Simulation summary

According to r2SCAN on HSE06 geometries, Va_Mg-N_O in rock salt magnesium oxide (charge 0, spin 1/2, about Cs symmetry, nucleus: Mg with 5 O at 1.96 to 2.14 Å and 1 N at 2.10 Å, 2.1 Å from the atom with the most spin) (remark: this charge is never the stable one) has a magnesium-25 quadrupole coupling constant eQV_zz/h of -5.75 MHz and a spin-up minus spin-down electron count in the atom's Voronoi cell of 0.032 electrons.